DFT results

1. process CoF(g) + e⁻ → Co⁺(g) + F(g) + 2e⁻: ωB97M-V//ωB97X-D3(BJ) (remark: not checked against measurements; a ground state's spin is unsure; spin-contaminated) thermochemical threshold energy at 0 K 12.12 eV
2. gas-phase dissociative electron attachment e⁻ + NEt3 → NEt2 + C2H5⁻, parent molecule: triethylamine: B2GP-PLYP-D3(BJ)//ωB97X-D3(BJ) (remark: not checked against measurements) thermochemical threshold energy at 0 K 3.39 eV
3. the gas-phase dissociative electron attachment e⁻ + SiH2(NEtMe) → SiH2⁻ + NEtMe: PBE0-D3(BJ)//ωB97X-D3(BJ) (remark: not checked against measurements) thermochemical threshold energy at 0 K 1.80 eV
4. gas-phase dissociative electron attachment e⁻ + Ru(CNMe) → Ru⁻ + CNMe, CNMe: methyl isocyanide: B2GP-PLYP-D3(BJ)//ωB97X-D3(BJ) (remark: not checked against measurements; an atom's spin-orbit lowering may be too small) thermochemical threshold energy at 0 K 1.13 eV
5. gas-phase dissociative electron attachment e⁻ + SiMe2Cl2 → SiMeCl2 + CH3⁻: B2GP-PLYP-D3(BJ)//ωB97X-D3(BJ) (remark: not checked against measurements) thermochemical threshold energy at 0 K 3.95 eV
6. the gas-phase dissociative ionization e⁻ + Co(SiH3)(CO) → Co(CO)⁺ + SiH3 + 2 e⁻: ωB97M-V//ωB97X-D3(BJ) (remark: not checked against measurements) thermochemical threshold energy at 0 K 9.42 eV
7. the gas-phase dissociative electron attachment e⁻ + CaI → Ca + I⁻: ωB97M-V//ωB97X-D3(BJ) (remark: not checked against measurements) thermochemical threshold energy at 0 K -0.33 eV
8. loss of O⁻ from RuOI on gas-phase electron attachment to leave neutral RuI: CCSD(T)//ωB97X-D3(BJ) (remark: not checked against measurements; some of this molecule's thresholds have a large triples correction; a ground state's spin is unsure) thermochemical threshold energy at 0 K 3.39 eV
9. TiCl3⁻ + OAc channel of dissociative attachment to TiCl3(OAc) in the gas phase: r2SCAN-D4//ωB97X-D3(BJ) (remark: not checked against measurements) thermochemical threshold energy at 0 K 2.21 eV
10. gas-phase dissociative ionization e⁻ + MeNHNH2 → CH3NNH2 + H⁺ + 2 e⁻, parent molecule: methylhydrazine: CCSD(T)//ωB97X-D3(BJ) thermochemical threshold energy at 0 K 16.94 eV
11. O⁻ + TeCl2⁺ ion-pair channel of gas-phase TeOCl2 under electron impact: PBE0-D3(BJ)//ωB97X-D3(BJ) (remark: not checked against measurements) thermochemical threshold energy at 0 K 10.97 eV
12. gas-phase dissociative electron attachment e⁻ + SbMe2(NCO) → SbMe2 + NCO⁻: r2SCAN-D4//ωB97X-D3(BJ) (remark: not checked against measurements) thermochemical threshold energy at 0 K 0.05 eV
13. the gas-phase dissociative ionization e⁻ + AlH3(py) → AlH3⁺ + pyridine + 2 e⁻, py: pyridine: PBE0-D3(BJ)//ωB97X-D3(BJ) (remark: not checked against measurements) thermochemical threshold energy at 0 K 11.51 eV
14. gas-phase ion-pair formation e⁻ + InH2Et → InHEt⁺ + H⁻ + e⁻: PBE0-D3(BJ)//ωB97X-D3(BJ) (remark: not checked against measurements) thermochemical threshold energy at 0 K 8.42 eV
15. gas-phase dissociative electron attachment e⁻ + MeNH2 → NHMe + H⁻, parent molecule: methylamine: r2SCAN-D4//ωB97X-D3(BJ) (remark: not checked against measurements) thermochemical threshold energy at 0 K 3.29 eV
16. process LaH(g) + e⁻ → La⁺(g) + H(g) + 2e⁻: B2GP-PLYP-D3(BJ)//ωB97X-D3(BJ) (remark: not checked against measurements; an atom's spin-orbit lowering may be too small) thermochemical threshold energy at 0 K 8.18 eV
17. gas-phase negative ion formation via e⁻ + RuO2F2 → RuO2F⁻ + F: ωB97M-V//ωB97X-D3(BJ) (remark: not checked against measurements) thermochemical threshold energy at 0 K -0.15 eV
18. neutral loss of H2O on electron ionization of gaseous InCl3(OH2) (products: InCl3⁺ + H2O + 2 e⁻): PBE0-D3(BJ)//ωB97X-D3(BJ) (remark: not checked against measurements) thermochemical threshold energy at 0 K 11.59 eV
19. gas-phase negative ion formation via e⁻ + CH3F → CH3⁻ + F: ωB97M-V//ωB97X-D3(BJ) (remark: not checked against measurements) thermochemical threshold energy at 0 K 4.67 eV
20. gas-phase dissociative electron attachment e⁻ + B(vinyl)Cl2 → B(vinyl)Cl⁻ + Cl: B2GP-PLYP-D3(BJ)//ωB97X-D3(BJ) (remark: not checked against measurements; a ground state's spin is unsure) thermochemical threshold energy at 0 K 4.53 eV
21. gas-phase dissociative electron attachment e⁻ + Fe(dmbd)(CO)2 → Fe(dmbd)(CO)⁻ + CO, dmbd: 2,3-dimethylbutadiene: ωB97M-V//ωB97X-D3(BJ) (remark: not checked against measurements; a ground state's spin is unsure) thermochemical threshold energy at 0 K 0.35 eV
22. gas-phase dissociative ionization e⁻ + ZrF4(NMe3) → ZrF4⁺ + NMe3 + 2 e⁻: ωB97M-V//ωB97X-D3(BJ) (remark: not checked against measurements) thermochemical threshold energy at 0 K 14.97 eV
23. the gas-phase dissociative ionization e⁻ + SnF2(NH2)2 → SnF(NH2)2 + F⁺ + 2 e⁻: CCSD(T)//ωB97X-D3(BJ) (remark: not checked against measurements) thermochemical threshold energy at 0 K 22.31 eV
24. gas-phase ion-pair formation e⁻ + SnCpCl3 → SnCl3⁻ + Cp⁺ + e⁻: B2GP-PLYP-D3(BJ)//ωB97X-D3(BJ) (remark: not checked against measurements) thermochemical threshold energy at 0 K 6.39 eV
25. the gas-phase dissociative ionization e⁻ + SiF3(OEt) → SiF2(OEt)⁺ + F + 2 e⁻: CCSD(T)//ωB97X-D3(BJ) (remark: not checked against measurements) thermochemical threshold energy at 0 K 14.78 eV
26. the gas-phase dissociative ionization e⁻ + RhOF → RhO⁺ + F + 2 e⁻: CCSD(T)//ωB97X-D3(BJ) (remark: not checked against measurements; some of this molecule's thresholds have a large triples correction) thermochemical threshold energy at 0 K 12.78 eV
27. YCl2⁺ + F + 2e⁻ channel in electron ionization of gaseous YFCl2: r2SCAN-D4//ωB97X-D3(BJ) (remark: not checked against measurements) thermochemical threshold energy at 0 K 13.31 eV
28. gas-phase dissociative electron attachment e⁻ + ZnMeI → ZnMe + I⁻: ωB97M-V//ωB97X-D3(BJ) (remark: not checked against measurements) thermochemical threshold energy at 0 K 0.50 eV
29. neutral loss of SiCl3 on electron ionization of gaseous Hf(SiCl3)Cl3 (products: HfCl3⁺ + SiCl3 + 2 e⁻): B2GP-PLYP-D3(BJ)//ωB97X-D3(BJ) (remark: not checked against measurements) thermochemical threshold energy at 0 K 10.63 eV
30. formation of AlF3⁻ and neutral AlF3 by DEA to gaseous [AlF3]2: PBE0-D3(BJ)//ωB97X-D3(BJ) (remark: not checked against measurements) thermochemical threshold energy at 0 K 1.00 eV
31. dissociative electron ionisation of an isolated SiCl3I molecule giving neutral SiCl2I, Cl⁺ and 2 outgoing electrons: B2GP-PLYP-D3(BJ)//ωB97X-D3(BJ) (remark: not checked against measurements) thermochemical threshold energy at 0 K 17.34 eV
32. ion-pair production in the gas phase (e + CrOF4 → O⁺ + CrF4⁻ + e): r2SCAN-D4//ωB97X-D3(BJ) (remark: not checked against measurements) thermochemical threshold energy at 0 K 13.61 eV